Simulation summary

## SrSe₂O₅ [P1̄, No. 2]
r2SCAN results
high-frequency dielectric constant ε∞: 3.16
phonon contribution to the static permittivity: 4.69
optical refractive index: 1.78
optical anisotropy Δn: 0.109
reflectance in the transparent region below the gap: 0.078
αe: 12.8 Å³ per formula unit

## Cu₃(SeO₃)₂Cl₂ [C2/m, No. 12]
r²SCAN+rVV10 and HSE06 results
high-frequency dielectric constant ε∞: 3.80
phonon contribution to the static permittivity: 9.62
optical refractive index: 1.95
optical anisotropy Δn: 0.251
reflectance in the transparent region below the gap: 0.103
αe: 22.5 Å³ per formula unit

## Ag₂CdSnSe₂S₂ [C2, No. 5]
r²SCAN and r²SCAN+rVV10 results
high-frequency dielectric constant ε∞: 7.97
phonon contribution to the static permittivity: 3.06
optical refractive index: 2.82
optical anisotropy Δn: 0.071
reflectance in the transparent region below the gap: 0.227
αe: 34.3 Å³ per formula unit

## BiCuO₂ [C2/m, No. 12]
r2SCAN results
high-frequency dielectric constant ε∞: 5.95
phonon contribution to the static permittivity: 20.7
optical refractive index: 2.44
optical anisotropy Δn: 0.213
reflectance in the transparent region below the gap: 0.175
αe: 10.2 Å³ per formula unit

## SbO₂F [C2/c, No. 15]
HSE06 results
high-frequency dielectric constant ε∞: 3.43
optical refractive index: 1.85
optical anisotropy Δn: 0.239
reflectance in the transparent region below the gap: 0.089
αe: 5.37 Å³ per formula unit

## InAl₃N₄ [Cm, No. 8]
HSE06 results
high-frequency dielectric constant ε∞: 4.67
optical refractive index: 2.16
optical anisotropy Δn: 0.062
reflectance in the transparent region below the gap: 0.135
αe: 12.2 Å³ per formula unit

## Ge2S3 [Pnma]
r²SCAN and r²SCAN+rVV10 results
high-frequency dielectric constant ε∞: 8.95
phonon contribution to the static permittivity: 7.31
optical refractive index: 2.99
optical anisotropy Δn: 0.275
reflectance in the transparent region below the gap: 0.249
αe: 17.9 Å³ per formula unit
expt.: Ge2S3 (amorphous): refractive index = 2.3 (infrared)

## Lu6IrO12 [R-3]
r²SCAN and HSE06 results
high-frequency dielectric constant ε∞: 4.86
phonon contribution to the static permittivity: 14.5
optical refractive index: 2.21
optical anisotropy Δn: 0.062
reflectance in the transparent region below the gap: 0.141
αe: 32.5 Å³ per formula unit

## CsFe₂Se₃ [Cmcm, No. 63]
HSE06 results
high-frequency dielectric constant ε∞: 6.01
optical refractive index: 2.45
optical anisotropy Δn: 0.601
reflectance in the transparent region below the gap: 0.177
αe: 24.6 Å³ per formula unit

## Sr₃GeO₅ [P4/ncc, No. 130]
r2SCAN results
high-frequency dielectric constant ε∞: 3.31
phonon contribution to the static permittivity: 9.68
optical refractive index: 1.82
optical anisotropy Δn: 0.021
reflectance in the transparent region below the gap: 0.084
αe: 14.4 Å³ per formula unit

## RbNdO₂ [R3̄m, No. 166]
r2SCAN results
high-frequency dielectric constant ε∞: 3.58
phonon contribution to the static permittivity: 13.4
optical refractive index: 1.89
optical anisotropy Δn: 0.148
reflectance in the transparent region below the gap: 0.095
αe: 8.33 Å³ per formula unit

## BiMgO3 [R3]
HSE06 results
high-frequency dielectric constant ε∞: 4.70
optical refractive index: 2.17
optical anisotropy Δn: 0.140
reflectance in the transparent region below the gap: 0.136
αe: 8.31 Å³ per formula unit

## Sr4CaO5 [I4/m]
r2SCAN results
high-frequency dielectric constant ε∞: 3.52
phonon contribution to the static permittivity: 15.8
optical refractive index: 1.88
optical anisotropy Δn: 0.001
reflectance in the transparent region below the gap: 0.093
αe: 18.0 Å³ per formula unit

## ZnMoF6 [C2/m]
HSE06 results
high-frequency dielectric constant ε∞: 2.32
optical refractive index: 1.52
optical anisotropy Δn: 0.022
reflectance in the transparent region below the gap: 0.043
αe: 8.29 Å³ per formula unit

## Zn3O(SO4)2 [Cmcm]
r2SCAN results
remark: has imaginary modes
high-frequency dielectric constant ε∞: 2.80
optical refractive index: 1.67
optical anisotropy Δn: 0.020
reflectance in the transparent region below the gap: 0.064
αe: 15.5 Å³ per formula unit
frequency of the highest polar LO mode: 1290 cm^-1

## BaSeS3 [Pnma]
HSE06 results
high-frequency dielectric constant ε∞: 5.44
optical refractive index: 2.33
optical anisotropy Δn: 0.238
reflectance in the transparent region below the gap: 0.160
αe: 18.8 Å³ per formula unit